Calculated properties

* the reaction cyclo[CH(O)CHCHCHCHCH]* → CHCHCHCHCHCHO* on Rh(100): r2SCAN+rVV10//rev-vdW-DF2 (remark: not checked against measurements) ΔE_r (each adsorbed species calculated separately) -0.35 eV
* gaseous SePh2, name: diphenylselenium: G0W0@ωB97X-D3(BJ)//ωB97X-D3(BJ) vertical ionization energy from occupied level 1 (counted from the HOMO, degenerate levels as one) 7.8 eV, vertical ionization energy from occupied level 2 (counted from the HOMO, degenerate levels as one) 9.3 eV, vertical ionization energy from occupied level 3 (counted from the HOMO, degenerate levels as one) 9.4 eV, vertical ionization energy from occupied level 4 (counted from the HOMO, degenerate levels as one) 9.9 eV, vertical ionization energy from occupied level 5 (counted from the HOMO, degenerate levels as one) 11.0 eV, vertical ionization energy from occupied level 6 (counted from the HOMO, degenerate levels as one) 11.7 eV
* reaction Co(acac)3(g) + 2/3 Si3H8(g) → CoSi2(s) + 3 CH3CCH(g) + 6 CO(g) + 43/6 H2(g), acac: acetylacetonate: r2SCAN+rVV10//rev-vdW-DF2 (remark: this method missed its lab check, putting depositions too far uphill) electronic energy of reaction 14.91 eV, Gibbs reaction energy at 200 °C, all gases at 1 bar each 3.11 eV, Gibbs reaction energy at 300 °C, all gases at 1 bar each 1.03 eV, Gibbs reaction energy at 400 °C, all gases at 1 bar each -1.06 eV
* Al_6/1T-HfS2 (monolayer), minimum-energy configuration found, non-reacted with the surface: GGA-PBEsol (remark: the same calculation in r2SCAN+rVV10 missed its lab check; a larger cell may hold a lower, longer shape) energy gain per atom on clustering of isolated adatoms (positive if clustering is favorable) -0.05 eV, E_(N−1) + E_1 − E_N (adsorbed clusters and isolated adatom) -0.02 eV, per-atom energy with the bulk metal as zero 1.01 eV, E_b = (E_slab + n E_atom − E_cluster/slab)/n 2.80 eV, fragmentation energy into adsorbed clusters of 4 and 2 atoms -0.32 eV, fragmentation energy into adsorbed clusters of 3 and 3 atoms -0.13 eV
* ZB indium phosphide, Re-on-In substitution, spin-polarized, total moment 1 μB at charge state +1 and 0 μB at charge state 0: HISS (remark: such values missed their lab check) emission FWHM at 0 K for electron capture in charge state +1 0.12 eV, free-to-bound emission linewidth at 0 K (hole capture in charge state 0) 0.12 eV
* o-hafnia [No. 29], Zr–vacancy defect pair (Zr_Hf–V_O), charge -1, spin 1/2, on the O site with 4 Hf at a mean 2.18 Å, about C1 symmetry, nucleus: Zr with 6 O at 2.10 to 2.42 Å, part of the defect and with the most spin: r2SCAN on HSE06 geometries (remark: hardly checked against measurements for such a metal; the electron may be partly the host's own; the orbital term is left out, and may be large; the isotropic part lacks core polarization; in a test radical the isotropic part was over 25% off the all-electron value) b(⁹¹Zr) (axial hf coupling, A∥ = a + 2b) 8.84 MHz
* near-interfacial O_i defect in the a-SiO2/single-layer MoS2 heterostructure, 0.2 Å into the monolayer MoS2 from interface 1, bonded to 1 S at charge 0, bonded to 1 S at charge -2: r2SCAN+rVV10 (remark: one site in one model; shallow levels aren't counted) stable net charge for a Fermi energy anywhere between the band edges of the MoS2 monolayer 0.00 e
* bare tetragonal SrTiO3(001), TiO2-ended, ordered monolayer of the phosphonic acid C4H11O3P (R-PO(OH)2 → RPO3H* + H*, R = butyl, H* on a surface anion), 2.2 molecules per nm², 2 per cell: r2SCAN+rVV10 on rev-vdW-DF2 geometries (remark: not checked against measurements) reaction energy per molecule relative to the uncoated surface and gas-phase molecules (negative = favorable) -3.68 eV
* the reaction Ru(hfac)2(CO)2* → Ru(hfac)2(CO)* + CO* on Ru(0001) precovered with 23.9 B per nm², 1.59 nm² cell, hfac: hexafluoroacetylacetonate: harmonic transition-state theory on rev-vdW-DF2 (remark: this method missed its lab check on clean surfaces' barriers; the barrier may be too high, as the path starts above the reactants' lowest state; the search may have missed a lower arrangement of the layer; may be too fast, as any rise to the separated fragments isn't counted) base-10 logarithm of the forward reaction rate constant in s⁻¹ at 200 °C -3.3, base-10 logarithm of the forward reaction rate constant in s⁻¹ at 300 °C -0.4, base-10 logarithm of the forward reaction rate constant in s⁻¹ at 400 °C 1.6, log10 γ at 300 °C, γ = reaction probability per gas-surface collision -10.4
* solid In(C13H25N2)(C4H9)2 (C13H25N2 has SMILES CC(=CC(C)=NC(C)(C)C)[N-]C(C)(C)C, C4H9 has SMILES [CH2-]C(C)C), molecular solid, space group: P21/c, formula units per primitive cell: 4, packing: hypothetical, from the Al analog: PBE0-D4//rev-vdW-DF2 (remark: the same calculation in rev-vdW-DF2 missed its lab check on differences between like compounds) electronic sublimation energy (no vibrational corrections) 110.6 kJ mol⁻¹, ΔH_subl at 298 K (est., static energy less 2RT) 105.7 kJ mol⁻¹, van der Waals (D4) contribution to the static-lattice sublimation energy 132.9 kJ mol⁻¹
* amorphous oxide of Ga and Zn in the atomic ratio 1:1, Zn atom (bonded to 4 O at 1.88 to 2.06 Å), sample 8, generated by quenching, no defect introduced: HSE06 on r2SCAN geometries (remark: such values missed their lab check; a learned potential made the glass; the sign means little, as η is near 1) nuclear quadrupole coupling constant C_Q of ⁶⁷Zn -29.3 MHz
* the reaction SiH3CH3* → CH3* + SiH3* on Si-terminated TaSi2(10-12) precovered with 3.9 N(CH3)2 per nm², 1.53 nm² cell: harmonic transition-state theory on r2SCAN+rVV10//rev-vdW-DF2 (remark: the same calculation in rev-vdW-DF2 missed its lab check on clean surfaces' barriers; an adsorbed state may be short-lived; the layer rearranges into a higher form than its reference, and a lower one may exist; only an estimate, as no saddle converged) base-10 logarithm of the forward reaction rate constant in s⁻¹ at 200 °C -12.8, base-10 logarithm of the forward reaction rate constant in s⁻¹ at 300 °C -8.8, base-10 logarithm of the forward reaction rate constant in s⁻¹ at 400 °C -5.9